Simulation summary

crystal & symmetry & case & theory & remark & result \\
\hline
bare Ir(111) facet & - & reaction Si2H6 → SiH3* + SiH3* (dissociative adsorption), surface cell area 1.02 nm² & r²SCAN+rVV10 & this method missed its lab check on barriers; no saddle was found & forward barrier from the beginning of the reaction path 0.00 eV \\
Gd-doped layered hexagonal AlN (16.7% of cation sites, layers held flat) & - & wz (0001) in-plane lattice, ε$_∥$ = -1%, 1 SQS, Al$_{40}$Gd$_8$N$_{48}$ & PBEsol & not checked against measurements & energy relative to the wurtzite film 452.8 meV per formula unit \\
gas-phase dissociation IrCp(CO)(N2)⁺ → Ir(CO)(N2)⁺ + Cp & - & - & ωB97M-V//ωB97X-D3(BJ) & not checked against measurements; far from the other functionals & D(0 K) 4.57 eV \\
indium triphosphide & R$\bar{3}$m, no. 166 & r²SCAN geometry & HSE06 & - & G/A (ballistic) across (0001) 0.0620 ×10¹⁵ S/m²; G/A (ballistic) across (10$\bar{1}$0) 0.0568 ×10¹⁵ S/m²; G/A (ballistic) across (11$\bar{2}$0) 0.0565 ×10¹⁵ S/m²; G/A (ballistic) across (10$\bar{1}$1) 0.0578 ×10¹⁵ S/m² \\